Calculated properties

Within PBEsol, the (110) facet of Zr3RhN (zirconium rhodium nitride) (Cmcm) (t_film = 6.2 Å) is found to have an electronic density of states near the Fermi level (within about 0.2 eV) of 0.547 states/eV per atom. Within r2SCAN+SOC, a neutral C vacancy in Ti3TaC (titanium tantalum carbide) (C2/m) (supercell size: 30 atoms, reference: pure elements) (remark: doubtful: it includes the strain energy of another functional's geometry) is found to have a defect formation enthalpy ΔHf of 2.43 eV.